La$_{2}$MgN$_{2}$ [I4/mmm, no. 139] by r2SCAN → Mg–N nearest-neighbor distance 2.22 Å, La–N nearest-neighbor distance 2.47 Å
Cs$_{3}$TlIn$_{2}$I$_{6}$ [C2/m, no. 12] by r²SCAN+rVV10 → In–I nearest-neighbor distance 3.51 Å, Tl–I nearest-neighbor distance 3.52 Å, Cs–I nearest-neighbor distance 3.79 Å
Na3Tb2ScTe6 [C2/m] by r²SCAN+rVV10 → Sc–Te nearest-neighbor distance 2.97 Å, Tb–Te nearest-neighbor distance 3.07 Å, Na–Te nearest-neighbor distance 3.17 Å
Tl2Y2Te3Se [P3m1] by r²SCAN+rVV10 → Y–Se nearest-neighbor distance 2.90 Å, Y–Te nearest-neighbor distance 3.06 Å, Tl–Se nearest-neighbor distance 3.37 Å, Tl–Te nearest-neighbor distance 3.41 Å
Pd3Ge [I4/mcm] by r2SCAN → Pd–Ge nearest-neighbor distance 2.48 Å
AgZnIn$_{3}$ [P2$_{1}$/m, no. 11] by r2SCAN → Ag–Zn nearest-neighbor distance 2.60 Å, Zn–In nearest-neighbor distance 2.67 Å
La$_{4}$RuPt [C2/c, no. 15] by r2SCAN → La–Ru nearest-neighbor distance 2.61 Å, La–Pt nearest-neighbor distance 2.92 Å
C16H12BrN3S [P-1] by r²SCAN+rVV10 → C–H nearest-neighbor distance 1.08 Å, nearest-neighbour spacing d(C–C) 1.22 Å, C–N nearest-neighbor distance 1.34 Å, N–S nearest-neighbor distance 1.61 Å, C–Br nearest-neighbor distance 1.89 Å